Calculated properties

Within PBEsol, a neutral O vacancy (VO) (site 3 of 8) in Mo3Na2O16Te3 (C2) (24-atom cell) is found to have a total spin magnetic moment of the cell of 2 μ_B. Within LDA, a neutral P interstitial (P_{i}) in Al2In4NP5 (Pm) (24-atom cell) (remark: doubtful) is found to have a total spin magnetic moment of the cell of 0.324 μ_B and a maximum local spin moment of 0.144 μ_B.